DFT results

DFT-r2SCAN gives ScGaO3 in P6_3cm a cell volume per atom of 11 Å3/atom.
DFT-r2SCAN gives spinel Y2CdS4 in Fd-3m a density of 3.91 g/cm³, a decomposition energy (negative if stable) of -3 meV atom⁻¹ and a cohesion energy of 4.97 eV atom⁻¹. In the lab, Y2CdS4 (Fd-3m) shows a density of 3.94 g/cm³ (spinel, X-ray density).
DFT-HSE06 gives SrMg2N2 in P-3m1 a computed smallest valence-to-conduction band separation at the same k-point of 2.91 eV.
DFT-r2SCAN gives Mn4Co5Ga in C2/m a formation enthalpy of -0.2 eV atom⁻¹.